DFT results

| crystal | space group | case | method | remark | result |
|---|---|---|---|---|---|
| Zn$_6$Te$_5$O | P31m | - | DFT-PBEsol | - | volume 24 Å³ per atom |
| Cr$_4$Zn | I4/m | - | vdW-DF3-opt1 | - | density of states within about 0.2 eV of the Fermi level 0.854 states/eV per atom |
| ScZrGa$_4$ | F$\bar{4}$3m | - | DFT-PBEsol | - | bulk modulus 109 GPa |
| Zr$_2$PdAuCu$_2$In$_2$ | P$\bar{4}$m2 | - | OFR2 | - | formation energy -0.5 eV per atom |
| RbKBr$_2$F$_2$ | Cmcm | +3% biaxial strain in the (100) plane | PET-MAD-S 1.6+D3(BJ) (machine-learned potential) | - | energy relative to the unstrained cell 7.961 meV/atom; mean in-plane stress, positive in tension 1.566 GPa |
| MnCoNi$_2$Te$_8$ | C2/m | - | BEEF-vdW | not the ground state | volume 25 Å³ per atom |
| Cs2MoOCl5 | I4mm | - | CHGNet 0.3.0 (machine-learned potential) | - | volume 32 Å³ per atom |
| Sr$_2$Y | R$\bar{3}$m | - | AM05 | - | formation energy 0.2 eV per atom |